Calculated properties

crystal, system, method, remark, ¹¹⁵In isotropic hyperfine coupling constant [MHz], smallest-magnitude eigenvalue of the In-115 hyperfine matrix [MHz], ¹¹⁵In HFCC (intermediate-magnitude principal component) [MHz], A_max(¹¹⁵In) (hyperfine principal value of largest magnitude) [MHz]
amorphous InGaZnO4 (cooled at 270 K/ps), "In atom (neighbours O at 2.10, 2.13, 2.15 and 2.17 Å; nearest metal Zn at 3.15 Å; 1.93 Å from the defect) with the most spin in its sphere at an O vacancy (charge +1; the missing O was bonded to 2 In, 1 Ga and 1 Zn; nearest metals In at 1.9 Å, Zn at 2.3 Å, In at 2.8 Å, Ga at 3.3 Å and Ga at 3.4 Å)", HSE06 on r2SCAN geometries, not checked against measurements; a learned potential made the glass; it may ionize in a larger cell; this method's Ga and In couplings were 30 to 70% too small in two measured radicals; the isotropic part lacks core polarization; this form is never the stable one in HSE06, 4848, 4763, 4771, 5010